First-principles data

crystal; space group; case; functional; remark; highest phonon wavenumber at q = 0 (without LO–TO splitting) [cm-1]
AgPd; Pm-3m; -; r²SCAN; without LO-TO splitting; 179
TiNbCoSi2; I-4m2; -; HSE; without LO-TO splitting; 560
AlGaTe3; Cc; -1% biaxial strain in the (100) plane; GGA-PBEsol; without LO-TO splitting; 334
Rb2SCl6; Fm-3m; +1% uniaxial strain along [111]; r²SCAN; without LO-TO splitting; 343